First-principles data

Task: estimate the SG4 result for the (110) facet of TaRh4Al5 intermetallic [No. 123] (4.2 Å thin film) (remark: doubtful: it includes the strain energy of another functional's geometry).
Answer: surface energy 2.23 J/m2

Q: What does MACE-MPA-0 (machine-learned potential) give for the (100) facet of baryte (barium sulfate) (13.3 Å thin film)?
A: The surface energy is 0.62 J/m2.